Ba-Ag-In-Pb compound Ba2Ag4InPb3 (space group #115) / HSE03 / density of states within about 0.2 eV of the Fermi level: 0.482 states/eV per atom
CoPt2Ni5 (space group I4/mmm), -0.75% uniaxial strain along [001] / PBEsol / density of states within about 0.2 eV of the Fermi level: 1.377 states/eV per atom / spin polarisation near the Fermi level: -67.03 % / largest spin moment on one atom: 1.863 μB / energy relative to the unstrained cell: 0.244 meV/atom / uniaxial stress, positive in tension: -1.001 GPa
Y2Cd3Si2 (yttrium cadmium silicide) (space group #12), cell parameters taken from Y2Al3Si2 / r²SCAN+rVV10 / density of states within about 0.2 eV of the Fermi level: 0.422 states/eV per atom
Cs2NaGaBr6 (cesium sodium gallium bromide) (space group #225), cell parameters taken from Cs2NaInBr6 / r2SCAN / Poisson's ratio (Hill average): 0.235 / longitudinal speed of sound in a polycrystal: 2.532 km/s / transverse speed of sound in a polycrystal: 1.490 km/s / elastic Debye temperature: 150.5 K